crystal; case; theory; remark; energetically favored charge state with E_F at the VBM of silicon [e]; stable defect charge at the n-type limit of the Si gap (E_F = E_CBM) [e]
silicon dangling bond with three oxygen back bonds near the interface between SiO2 and Si(001) (model 4); in the amorphous SiO2, 3.8 Å away from interface 1; TASK; "one site in one model; shallow levels aren't counted"; 1; 0.00
V_N defect in the interface region of Si4O5N2 on Si(001); a-Si4O5N2 side, 0.4 Å from interface 1, site with 3 Si nearest neighbors; hybrid DFT (HSE06); "one site in one model; shallow levels aren't counted; the defect moves or rebonds away from this site"; 1; 0.00
N vacancy with added 2 H near the interface of Si3N4 on Si(001); 0.1 angstroms inside the silicon from interface 1; hybrid DFT (HSE06); "one site in one model; shallow levels aren't counted"; 1; 0.00
silicon dangling bond with three silicon back bonds near the interface of aluminum-doped HfO2 on SiO2/Si(001); 0.7 Å inside the Si from interface 4, where its bottom (001) surface meets SiO2; hybrid DFT (HSE06); "one site in one model; shallow levels aren't counted"; 1; -1